{"compound": "As2 In5 P1 Sb2", "space_group": "R3m, No. 160", "method": "DFT-PBEsol", "elastic stiffness c33 [GPa]": 95.68, "elastic stiffness c44 [GPa]": 21.08, "VRH Poisson's ratio": 0.300, "Vickers hardness predicted by an empirical model [GPa]": 3.544, "aggregate compressional wave velocity V_P [km/s]": 3.862, "transverse elastic wave velocity in the polycrystal [km/s]": 2.065}
{"compound": "Al4 Ni1 Rh3", "space_group": "P4/mmm, No. 123", "method": "DFT-PBEsol", "elastic stiffness c33 [GPa]": 262.7, "elastic stiffness c44 [GPa]": 121.2, "VRH Poisson's ratio": 0.302, "aggregate compressional wave velocity V_P [km/s]": 6.491, "transverse elastic wave velocity in the polycrystal [km/s]": 3.458, "Debye temperature Θ_D from the average sound velocity [K]": 491.7}
{"compound": "B2 N1 Rh2 Sr1", "space_group": "I4/mmm, No. 139", "method": "DFT-PBEsol", "elastic stiffness c33 [GPa]": 340.1, "elastic stiffness c44 [GPa]": 76.06, "VRH Poisson's ratio": 0.324, "aggregate compressional wave velocity V_P [km/s]": 6.300, "transverse elastic wave velocity in the polycrystal [km/s]": 3.214, "Debye temperature Θ_D from the average sound velocity [K]": 464.1}
{"compound": "Al2 Mo5 V1", "space_group": "P-4m2, No. 115", "method": "DFT-PBEsol", "elastic stiffness c33 [GPa]": 434.1, "elastic stiffness c44 [GPa]": 111.7, "VRH Poisson's ratio": 0.267, "aggregate compressional wave velocity V_P [km/s]": 6.951, "transverse elastic wave velocity in the polycrystal [km/s]": 3.919, "Debye temperature Θ_D from the average sound velocity [K]": 530.5}
{"compound": "Cu1 Hf1 Pd1 Si2", "space_group": "I-4m2, No. 119", "method": "DFT-PBEsol", "elastic stiffness c33 [GPa]": 281.3, "elastic stiffness c44 [GPa]": 82.59, "directionally averaged bare plasma frequency [eV]": 4.515, "intraband plasma frequency ω_p (E ∥ ab) [eV]": 4.528, "unscreened plasma frequency along c [eV]": 4.490, "ρ × λ (directional average) [10⁻¹⁶ Ω m²]": 15.82}
{"compound": "Hf2ZrWN4", "space_group": "P3m1", "method": "DFT-PBEsol", "elastic stiffness c33 [GPa]": 462.7, "elastic stiffness c44 [GPa]": 122.0, "VRH Poisson's ratio": 0.293, "aggregate compressional wave velocity V_P [km/s]": 6.078, "transverse elastic wave velocity in the polycrystal [km/s]": 3.291, "Debye temperature Θ_D from the average sound velocity [K]": 490.4}
{"compound": "Ca1 H1 In1 Si1", "space_group": "P3m1, No. 156", "method": "DFT (LDA)", "elastic stiffness c33 [GPa]": 65.78, "elastic stiffness c44 [GPa]": 34.00, "VRH Poisson's ratio": 0.231, "aggregate compressional wave velocity V_P [km/s]": 4.982, "transverse elastic wave velocity in the polycrystal [km/s]": 2.949, "Debye temperature Θ_D from the average sound velocity [K]": 368.0}
{"compound": "La2 Mg1 O1 Y1", "space_group": "P4/mmm, No. 123", "method": "DFT-PBEsol", "elastic stiffness c33 [GPa]": 117.2, "elastic stiffness c44 [GPa]": 39.61, "directionally averaged bare plasma frequency [eV]": 4.242, "intraband plasma frequency ω_p (E ∥ ab) [eV]": 4.302, "unscreened plasma frequency along c [eV]": 4.119, "ρ × λ (directional average) [10⁻¹⁶ Ω m²]": 12.31}
{"compound": "Mg2SbN", "space_group": "R-3m", "method": "DFT-PBEsol", "elastic stiffness c33 [GPa]": 144.3, "elastic stiffness c44 [GPa]": 16.26, "VRH Poisson's ratio": 0.289, "aggregate compressional wave velocity V_P [km/s]": 5.282, "transverse elastic wave velocity in the polycrystal [km/s]": 2.877, "Debye temperature Θ_D from the average sound velocity [K]": 374.8}
{"compound": "Ca3PtO4", "space_group": "I4/mmm", "method": "DFT-PBEsol", "elastic stiffness c33 [GPa]": 170.7, "elastic stiffness c44 [GPa]": 0.80, "VRH Poisson's ratio": 0.362}
{"compound": "S2 Sc3", "space_group": "R-3m, No. 166", "method": "DFT-PBEsol", "elastic stiffness c33 [GPa]": 154.8, "elastic stiffness c44 [GPa]": 51.72, "VRH Poisson's ratio": 0.272, "aggregate compressional wave velocity V_P [km/s]": 6.612, "transverse elastic wave velocity in the polycrystal [km/s]": 3.702, "Debye temperature Θ_D from the average sound velocity [K]": 460.8}
{"compound": "Al5 Co1 Y1", "space_group": "P4/mmm, No. 123", "method": "DFT-PBEsol", "elastic stiffness c33 [GPa]": 212.6, "elastic stiffness c44 [GPa]": 70.30, "VRH Poisson's ratio": 0.199, "aggregate compressional wave velocity V_P [km/s]": 7.075, "transverse elastic wave velocity in the polycrystal [km/s]": 4.335, "Debye temperature Θ_D from the average sound velocity [K]": 555.8}
{"compound": "RhNi4Al5", "space_group": "P4/mmm", "method": "DFT-PBEsol", "elastic stiffness c33 [GPa]": 233.1, "elastic stiffness c44 [GPa]": 128.8, "VRH Poisson's ratio": 0.290, "aggregate compressional wave velocity V_P [km/s]": 6.763, "transverse elastic wave velocity in the polycrystal [km/s]": 3.680, "Debye temperature Θ_D from the average sound velocity [K]": 533.4}
{"compound": "Cu1 Ni1 Si4", "space_group": "R-3m, No. 166", "method": "DFT-PBEsol", "elastic stiffness c33 [GPa]": 161.3, "elastic stiffness c44 [GPa]": 17.16, "VRH Poisson's ratio": 0.420, "aggregate compressional wave velocity V_P [km/s]": 5.992, "transverse elastic wave velocity in the polycrystal [km/s]": 2.221, "Debye temperature Θ_D from the average sound velocity [K]": 312.8}
{"compound": "As2 La1 Mg2", "space_group": "P-3m1, No. 164", "method": "DFT-PBEsol", "elastic stiffness c33 [GPa]": 104.8, "elastic stiffness c44 [GPa]": 51.06, "directionally averaged bare plasma frequency [eV]": 3.397, "intraband plasma frequency ω_p (E ∥ ab) [eV]": 4.099, "unscreened plasma frequency along c [eV]": 1.004, "ρ × λ (directional average) [10⁻¹⁶ Ω m²]": 23.16}
{"compound": "Ca1 Pt1 Te1", "space_group": "I41md, No. 109", "method": "DFT-PBEsol", "elastic stiffness c33 [GPa]": 160.0, "elastic stiffness c44 [GPa]": 8.32, "VRH Poisson's ratio": 0.402, "aggregate compressional wave velocity V_P [km/s]": 3.441, "transverse elastic wave velocity in the polycrystal [km/s]": 1.393, "Debye temperature Θ_D from the average sound velocity [K]": 161.9}
{"compound": "Pb6 S1 Se1 Te4", "space_group": "P3m1, No. 156", "method": "rVV10", "elastic stiffness c33 [GPa]": 62.68, "elastic stiffness c44 [GPa]": 39.79, "VRH Poisson's ratio": 0.261, "hole effective mass m_h* harmonically averaged over directions [m_0]": 0.152}
{"compound": "Bi1 Cl2 La1 O2", "space_group": "P4mm, No. 99", "method": "DFT-PBEsol", "elastic stiffness c33 [GPa]": 88.76, "elastic stiffness c44 [GPa]": 25.89, "VRH Poisson's ratio": 0.305, "aggregate compressional wave velocity V_P [km/s]": 4.211, "transverse elastic wave velocity in the polycrystal [km/s]": 2.232, "Debye temperature Θ_D from the average sound velocity [K]": 280.3}
{"compound": "Ca2 Ga1 Sr1", "space_group": "P4/mmm, No. 123", "method": "HSE12s", "elastic stiffness c33 [GPa]": 32.65, "elastic stiffness c44 [GPa]": 16.24, "VRH Poisson's ratio": 0.212, "aggregate compressional wave velocity V_P [km/s]": 3.887, "transverse elastic wave velocity in the polycrystal [km/s]": 2.349, "Debye temperature Θ_D from the average sound velocity [K]": 231.7}
{"compound": "Al3 Ir1 Rh2", "space_group": "P4/mmm, No. 123", "method": "DFT-PBEsol", "elastic stiffness c33 [GPa]": 347.4, "elastic stiffness c44 [GPa]": 124.9, "directionally averaged bare plasma frequency [eV]": 4.382, "intraband plasma frequency ω_p (E ∥ ab) [eV]": 4.404, "unscreened plasma frequency along c [eV]": 4.337, "ρ × λ (directional average) [10⁻¹⁶ Ω m²]": 20.32}
{"compound": "RhPdZn2", "space_group": "P4/mmm", "method": "DFT-PBEsol", "elastic stiffness c33 [GPa]": 244.4, "elastic stiffness c44 [GPa]": 108.1, "directionally averaged bare plasma frequency [eV]": 5.484, "intraband plasma frequency ω_p (E ∥ ab) [eV]": 5.598, "unscreened plasma frequency along c [eV]": 5.249, "ρ × λ (directional average) [10⁻¹⁶ Ω m²]": 14.43}
{"compound": "Os1 Y3 Zn2", "space_group": "P4/mmm, No. 123", "method": "DFT-r2SCAN", "elastic stiffness c33 [GPa]": 102.0, "elastic stiffness c44 [GPa]": 50.75, "VRH Poisson's ratio": 0.284, "aggregate compressional wave velocity V_P [km/s]": 4.247, "transverse elastic wave velocity in the polycrystal [km/s]": 2.334, "Debye temperature Θ_D from the average sound velocity [K]": 277.9}
{"compound": "Cd2 Ge1 N4 Sn1", "space_group": "I-4, No. 82", "method": "DFT-PBEsol", "elastic stiffness c33 [GPa]": 172.2, "elastic stiffness c44 [GPa]": 85.49, "VRH Poisson's ratio": 0.322, "aggregate compressional wave velocity V_P [km/s]": 5.648, "transverse elastic wave velocity in the polycrystal [km/s]": 2.897, "Debye temperature Θ_D from the average sound velocity [K]": 399.2}
{"compound": "S1 Sr2 Te1", "space_group": "R-3m, No. 166", "method": "DFT-PBEsol", "elastic stiffness c33 [GPa]": 69.61, "elastic stiffness c44 [GPa]": 35.85, "VRH Poisson's ratio": 0.239, "aggregate compressional wave velocity V_P [km/s]": 4.212, "transverse elastic wave velocity in the polycrystal [km/s]": 2.465, "Debye temperature Θ_D from the average sound velocity [K]": 258.6}
{"compound": "B2 Ir3 Sr1", "space_group": "P6/mmm, No. 191", "method": "DFT-HSE06", "elastic stiffness c33 [GPa]": 513.9, "elastic stiffness c44 [GPa]": 137.2, "VRH Poisson's ratio": 0.244, "aggregate compressional wave velocity V_P [km/s]": 5.594, "transverse elastic wave velocity in the polycrystal [km/s]": 3.253, "Debye temperature Θ_D from the average sound velocity [K]": 450.9}
{"compound": "Ca1 Ge2 Ni1 Rh1", "space_group": "I-4m2, No. 119", "method": "DFT-PBEsol", "elastic stiffness c33 [GPa]": 162.2, "elastic stiffness c44 [GPa]": 58.10, "VRH Poisson's ratio": 0.317, "aggregate compressional wave velocity V_P [km/s]": 4.888, "transverse elastic wave velocity in the polycrystal [km/s]": 2.530, "Debye temperature Θ_D from the average sound velocity [K]": 329.3}
{"compound": "Ca2 In1 N1 Pd1", "space_group": "P4/mmm, No. 123", "method": "DFT-HSE06", "elastic stiffness c33 [GPa]": 126.7, "elastic stiffness c44 [GPa]": 45.40, "VRH Poisson's ratio": 0.259, "aggregate compressional wave velocity V_P [km/s]": 4.862, "transverse elastic wave velocity in the polycrystal [km/s]": 2.772, "Debye temperature Θ_D from the average sound velocity [K]": 338.2}
{"compound": "B1 Cl1 N2 Sr2", "space_group": "R-3m, No. 166", "method": "DFT-PBEsol", "elastic stiffness c33 [GPa]": 75.68, "elastic stiffness c44 [GPa]": 11.91, "VRH Poisson's ratio": 0.346, "aggregate compressional wave velocity V_P [km/s]": 4.664, "transverse elastic wave velocity in the polycrystal [km/s]": 2.261, "Debye temperature Θ_D from the average sound velocity [K]": 278.0}
{"compound": "Mo1 S6 Ti1 W1", "space_group": "P3m1, No. 156", "method": "rVV10", "elastic stiffness c33 [GPa]": 52.67, "elastic stiffness c44 [GPa]": 12.27, "VRH Poisson's ratio": 0.260}
{"compound": "Ir1 La1 Sb1", "space_group": "P63/mmc, No. 194", "method": "DFT-PBEsol", "elastic stiffness c33 [GPa]": 79.18, "elastic stiffness c44 [GPa]": 39.14, "directionally averaged bare plasma frequency [eV]": 4.023, "intraband plasma frequency ω_p (E ∥ ab) [eV]": 3.752, "unscreened plasma frequency along c [eV]": 4.515, "ρ × λ (directional average) [10⁻¹⁶ Ω m²]": 12.57}
{"compound": "BaMg2ZnGa", "space_group": "I4mm", "method": "DFT-PBEsol", "elastic stiffness c33 [GPa]": 50.60, "elastic stiffness c44 [GPa]": 23.50, "directionally averaged bare plasma frequency [eV]": 4.261, "intraband plasma frequency ω_p (E ∥ ab) [eV]": 3.749, "unscreened plasma frequency along c [eV]": 5.133, "ρ × λ (directional average) [10⁻¹⁶ Ω m²]": 16.50}
{"compound": "Ba2Zn2As2O", "space_group": "I4/mmm", "method": "DFT-r2SCAN", "elastic stiffness c33 [GPa]": 52.37, "elastic stiffness c44 [GPa]": 11.08, "VRH Poisson's ratio": 0.282, "aggregate compressional wave velocity V_P [km/s]": 3.432, "transverse elastic wave velocity in the polycrystal [km/s]": 1.890, "Debye temperature Θ_D from the average sound velocity [K]": 219.3}